Y2IrSb (Amm2); r2SCAN meta-GGA; n(Sb 5p) per atom summed over filled states: 3.8; mean energy of the filled antimony 5p states measured from the Fermi level: -3.02 eV
Ti10CrBi4Sb (I422); r2SCAN meta-GGA; n(Ti 3d) per atom summed over filled states: 3.0; mean energy of the filled titanium 3d states measured from the Fermi level: -1.40 eV; n(Cr 3d) per atom summed over filled states: 5.1; mean energy of the filled chromium 3d states measured from the Fermi level: -1.98 eV; n(Bi 6s) per atom summed over filled states: 1.6; mean energy of the filled bismuth 6s states measured from the Fermi level: -11.95 eV
Sr2HfTiO6 (Fm-3m); r2SCAN meta-GGA; n(Hf 5d) per atom summed over filled states: 1.8; occupied Hf 5d band center relative to the valence band maximum: -3.18 eV; n(Ti 3d) per atom summed over filled states: 2.0; occupied Ti 3d band center relative to the valence band maximum: -3.25 eV; n(O 2p) per atom summed over filled states: 5.1; occupied O 2p band center relative to the valence band maximum: -2.11 eV
BaSr7Ti8O24 (Pm-3m); r2SCAN meta-GGA; n(Ba 5p) per atom summed over filled states: 5.9; occupied Ba 5p band center relative to the valence band maximum: -10.17 eV; n(Ti 3d) per atom summed over filled states: 2.0; occupied Ti 3d band center relative to the valence band maximum: -3.34 eV; n(O 2p) per atom summed over filled states: 5.1; occupied O 2p band center relative to the valence band maximum: -2.26 eV
Cs2Mg2BiSb (P4mm); r2SCAN+rVV10; n(Sb 5s) per atom summed over filled states: 1.8; occupied Sb 5s band center relative to the valence band maximum: -8.37 eV; n(Sb 5p) per atom summed over filled states: 4.9; occupied Sb 5p band center relative to the valence band maximum: -1.52 eV
NbRu6Ga5 (Cmmm); r2SCAN meta-GGA; n(Ga 4p) per atom summed over filled states: 2.1; mean energy of the filled gallium 4p states measured from the Fermi level: -3.80 eV
Rb2TlGaF6 (Fm-3m); r2SCAN meta-GGA; n(Rb 4p) per atom summed over filled states: 6.0; occupied Rb 4p band center relative to the valence band maximum: -9.28 eV; n(Tl 6s) per atom summed over filled states: 1.8; occupied Tl 6s band center relative to the valence band maximum: -1.97 eV; n(Tl 6p) per atom summed over filled states: 0.4; occupied Tl 6p band center relative to the valence band maximum: -3.93 eV
KNa3Cu2As2 (Pm); r2SCAN meta-GGA; n(K 3p) per atom summed over filled states: 6.0; occupied K 3p band center relative to the valence band maximum: -14.40 eV; n(Cu 3d) per atom summed over filled states: 9.8; occupied Cu 3d band center relative to the valence band maximum: -2.22 eV; n(As 4s) per atom summed over filled states: 1.7; occupied As 4s band center relative to the valence band maximum: -10.14 eV
C18H10Cl2N4O4 (P-1); r2SCAN+rVV10; n(C 2p) per atom summed over filled states: 2.6; occupied C 2p band center relative to the valence band maximum: -5.52 eV; n(H 1s) per atom summed over filled states: 0.7; occupied H 1s band center relative to the valence band maximum: -6.08 eV; n(O 2p) per atom summed over filled states: 4.2; occupied O 2p band center relative to the valence band maximum: -5.26 eV
BaPdIn2Ge (I4mm); r2SCAN meta-GGA; n(In 5p) per atom summed over filled states: 2.1; mean energy of the filled indium 5p states measured from the Fermi level: -3.11 eV; n(Ge 4s) per atom summed over filled states: 1.5; mean energy of the filled germanium 4s states measured from the Fermi level: -8.16 eV; n(Ge 4p) per atom summed over filled states: 3.1; mean energy of the filled germanium 4p states measured from the Fermi level: -2.43 eV
TiNbGaN (P-6m2); r2SCAN meta-GGA; n(Ga 4p) per atom summed over filled states: 2.2; mean energy of the filled gallium 4p states measured from the Fermi level: -3.25 eV; n(N 2p) per atom summed over filled states: 4.0; mean energy of the filled nitrogen 2p states measured from the Fermi level: -6.18 eV
CaLa2Pd2 (P4/mbm); r2SCAN meta-GGA; n(La 5d) per atom summed over filled states: 2.2; mean energy of the filled lanthanum 5d states measured from the Fermi level: -1.90 eV; n(La 4f) per atom summed over filled states: 0.1; mean energy of the filled lanthanum 4f states measured from the Fermi level: -2.03 eV; n(Pd 4d) per atom summed over filled states: 9.3; mean energy of the filled palladium 4d states measured from the Fermi level: -3.31 eV
La3IrZn3 (C2/m); r2SCAN meta-GGA; n(La 5d) per atom summed over filled states: 2.5; mean energy of the filled lanthanum 5d states measured from the Fermi level: -1.80 eV; n(La 4f) per atom summed over filled states: 0.2; mean energy of the filled lanthanum 4f states measured from the Fermi level: -1.45 eV; n(Ir 5d) per atom summed over filled states: 8.2; mean energy of the filled iridium 5d states measured from the Fermi level: -2.56 eV
CsGdMnS3 (Cmcm); r2SCAN+rVV10; n(Cs 5p) per atom summed over filled states: 6.0; occupied Cs 5p band center relative to the valence band maximum: -7.95 eV; n(Gd 5d) per atom summed over filled states: 1.9; n(Gd 4f) per atom summed over filled states: 7.1; occupied Gd 4f band center relative to the valence band maximum: -4.30 eV; n(Mn 3d) per atom summed over filled states: 5.4
La2Rh2Ag (P4/mbm); r2SCAN meta-GGA; n(La 5d) per atom summed over filled states: 2.1; mean energy of the filled lanthanum 5d states measured from the Fermi level: -2.42 eV; n(La 4f) per atom summed over filled states: 0.2; mean energy of the filled lanthanum 4f states measured from the Fermi level: -1.93 eV; n(Rh 4d) per atom summed over filled states: 8.4; mean energy of the filled rhodium 4d states measured from the Fermi level: -2.18 eV
Ba4UPu3O12 (P-1); r2SCAN+U; n(Pu 6d) per atom summed over filled states: 1.4; occupied Pu 6d band center relative to the valence band maximum: -4.64 eV; n(Pu 5f) per atom summed over filled states: 5.0; occupied Pu 5f band center relative to the valence band maximum: -1.74 eV; n(O 2p) per atom summed over filled states: 4.8; occupied O 2p band center relative to the valence band maximum: -4.01 eV